Simulation summary

Formula; System; Functional; Remark; Formation energy with EF at the electrode Fermi level, relative to O₂ and N₂ molecules [eV]
O on N's site in a stack of amorphous HfO2 between TiN(001) electrodes with 5.2 more O per nm²; 4.3 Å inside the electrode from interface 1, at a site bonded to 6 Ti, 8.6×10¹³ per cm²; r²SCAN; "one site in one model; not checked against measurements"; -1.61